Computed values

substitutional Zr on the Cu sublattice at the (211) twin boundary in θ-CuAl2, segregation site: most open Cu, boundary area per solute atom = 0.74 nm² | DFT (r2SCAN) (remark: not checked against measurements; the solute has traded sites with a host atom; the solute relaxes over 1 Å off that site) | impurity segregation energy with respect to a substitutional lattice site in bulk CuAl2 (negative if bound): -1.99 eV
Ag substituting for Al at the coincidence interface of Al-terminated θ-CuAl2(001) with two sheets of graphene, one solute atom per 1.08 nm², matched at 3:20 surface cells, rotated by 15°, graphene strained by 3.5% and -0.4% | r²SCAN+rVV10 (remark: not checked against measurements; an idealized interface, with no sites tried inside the graphene) | E_seg at the most stable segregation site, relative to a substitutional site in bulk CuAl2 (negative if bound): -0.29 eV
W substituting for Cu at the coincidence interface of Al-terminated θ-CuAl2(001) with O-terminated α-quartz SiO2(0001), substituting on the most open Cu site, one solute atom per 1.08 nm², matched at 3:5 surface cells, rotated by 15°, SiO2 strained by 3.5% and -0.4% | DFT (r2SCAN) (remark: not checked against measurements; an idealized interface, with no sites tried inside the SiO2; the partner has distorted) | impurity segregation energy with respect to a substitutional lattice site in bulk CuAl2 (negative if bound): -0.72 eV
Si replacing Al at the θ-CuAl2(001)/WC-type TaN(0001) coincidence interface (Al-terminated CuAl2, Ta-terminated TaN), substitutional at the Al site under greatest compression, 1.08 nm² per solute, 3:15 supercell matching, rotation 15°, in-plane strain in TaN of 0.1% and -3.7% | DFT (r2SCAN) (remark: not checked against measurements; an idealized interface, with no sites tried inside the TaN) | impurity segregation energy with respect to a substitutional lattice site in bulk CuAl2 (negative if bound): -0.09 eV